Simulation summary

At the GFN1-xTB (tight binding) level, the zirconium titanium sulfide ZrTiS4 (P4/nbm, no. 125) (Pban symmetry before relaxation) shows an energy relative to the P4/nbm structure of 0.000 meV/atom.